compound & symmetry & method & formation energy [eV atom⁻¹] \\
\hline
In4PdLi & Pmma & r²SCAN & -0.34 \\
Sr-celsian (strontium aluminosilicate) & C2/c & r²SCAN+rVV10 & -3.29 \\
spinel CdLu2S4 & - & r²SCAN+rVV10 & -1.92 \\
SrHgPb & P63/mmc & r²SCAN & -0.54 \\